Q: What does EAM (force field) give for Co2MoTi3 (space group P4/mmm)?
A: The frequency of the lowest Γ-point optical mode (negative values denote imaginary frequencies) is 117.2 1/cm.

Q: What does DFT (PBEsol) give for CSScY (space group R3m)?
A: The frequency of the lowest Γ-point optical mode (negative values denote imaginary frequencies) is 171.2 1/cm.

Task: estimate the PET-OMat-S (machine-learned potential) result for AsScSr (space group P4/nmm).
Answer: frequency of the lowest Γ-point optical mode (negative values denote imaginary frequencies) 66.74 1/cm

Q: What does DFT (PBEsol) give for InO8V2Y (space group I-4m2)?
A: The frequency of the lowest Γ-point optical mode (negative values denote imaginary frequencies) is 44.53 1/cm.

Q: What does DFT (PBEsol) give for Ta2WN3 (space group P-6m2)?
A: The frequency of the lowest Γ-point optical mode (negative values denote imaginary frequencies) is 118.2 1/cm.

Task: estimate the PET-OMAD-S (machine-learned potential) result for Mg4IrPtIn2 (space group P-6m2).
Answer: frequency of the lowest Γ-point optical mode (negative values denote imaginary frequencies) 54.85 1/cm

Task: estimate the DFT (PBEsol) result for Rb4BeP2 (space group R-3m).
Answer: frequency of the lowest Γ-point optical mode (negative values denote imaginary frequencies) 42.39 1/cm

Q: What does DFT (PBEsol) give for Mg5Pt3 (space group I4/mcm)?
A: The frequency of the lowest Γ-point optical mode (negative values denote imaginary frequencies) is -28.61 1/cm.

Task: estimate the DFT (PBEsol) result for AgInSn (space group F-43m).
Answer: frequency of the lowest Γ-point optical mode (negative values denote imaginary frequencies) 103.0 1/cm

Task: estimate the DFT (PBEsol) result for CaIn2SnBi2 (space group Pmc21).
Answer: frequency of the lowest Γ-point optical mode (negative values denote imaginary frequencies) 29.18 1/cm

Q: What does SevenNet-0 (machine-learned potential) give for Ag2S6SeV3 (space group P-62m)?
A: The frequency of the lowest Γ-point optical mode (negative values denote imaginary frequencies) is -95.46 1/cm.

Q: What does SevenNet-0 (machine-learned potential) give for CaY2Te3 (space group P-3m1)?
A: The frequency of the lowest Γ-point optical mode (negative values denote imaginary frequencies) is 65.99 1/cm.

Q: What does DFT (PBEsol) give for AlAu2CaGa (space group P4/nmm)?
A: The frequency of the lowest Γ-point optical mode (negative values denote imaginary frequencies) is 40.89 1/cm.

Q: What does DFT (PBEsol) give for Cl2Fr4O (space group I4/mmm)?
A: The frequency of the lowest Γ-point optical mode (negative values denote imaginary frequencies) is -26.65 1/cm.

Task: estimate the PET-MAD-S 1.6 (machine-learned potential) result for Bi2MgSr2 (space group Cmc21).
Answer: frequency of the lowest Γ-point optical mode (negative values denote imaginary frequencies) 46.64 1/cm

Task: estimate the PET-MAD-S 1.6 (machine-learned potential) result for AuBa6Pt2 (space group P-31m).
Answer: frequency of the lowest Γ-point optical mode (negative values denote imaginary frequencies) 29.04 1/cm

Q: What does DFT (PBEsol) give for PtSbSe (space group Pmn21)?
A: The frequency of the lowest Γ-point optical mode (negative values denote imaginary frequencies) is 66.67 1/cm.

Task: estimate the MEAM (force field) result for CoTi4 (space group I4/m) (remark: doubtful: it relaxed to a cell whose proportions differ from the given one's by over 8%).
Answer: frequency of the lowest Γ-point optical mode (negative values denote imaginary frequencies) 172.1 1/cm

Task: estimate the DFT (PBEsol) result for FeIr2Ti3 (space group P4/mmm).
Answer: frequency of the lowest Γ-point optical mode (negative values denote imaginary frequencies) 60.39 1/cm

Q: What does DFT (PBEsol) give for Mo3Nb5 (space group P4/mmm)?
A: The frequency of the lowest Γ-point optical mode (negative values denote imaginary frequencies) is 59.21 1/cm.

Task: estimate the DFT (PBEsol) result for ordered In0.8Ga0.2Te (space group Immm).
Answer: frequency of the lowest Γ-point optical mode (negative values denote imaginary frequencies) 35.10 1/cm

Q: What does DFT (PBEsol) give for InNTi3 (space group C2/m)?
A: The frequency of the lowest Γ-point optical mode (negative values denote imaginary frequencies) is 113.4 1/cm.

Q: What does DFT (PBEsol) give for AgF4Pd (space group C2/m)?
A: The frequency of the lowest Γ-point optical mode (negative values denote imaginary frequencies) is 42.35 1/cm.

Task: estimate the MACE-MPA-0 (machine-learned potential) result for AlV8 (space group I4/mmm).
Answer: frequency of the lowest Γ-point optical mode (negative values denote imaginary frequencies) 127.5 1/cm